DFT results

crystal  symmetry  theory  result
Co2 Ge2 Yb1  I4/mmm  HSE06  volume 15.8 Å3/atom
Cs1 Na1 Se1  P42/mmc  revM11  calculated direct band gap 5.913 eV
In1 Pd9 Sb2  P-3m1  PBEsol  softest optical mode frequency at q = 0 (negative if unstable) 27.05 cm-1
scandium niobate (ScNbO4)  C2/c  vdW-DF-cx  CBM effective mass 1.49 mₑ
Bi2 Sc1 V2 Zr1  I4mm  HSE06  softest optical mode frequency at q = 0 (negative if unstable) 68.30 cm-1
Ag1 Al1 F6 Tl2  Fm-3m  DD-RSH-CAM+SOC  calculated direct band gap 6.776 eV
Au1 Cu3 Y2  P4mm  PBEsol  ρ_0λ along c 25.38 10⁻¹⁶ Ω m²
Cs2Rb2OI2  I4/mmm  r²SCAN+D3(BJ)-ATM  mean electronic dielectric constant ε_∞ 2.860; static refractive index n(0) averaged over directions 1.691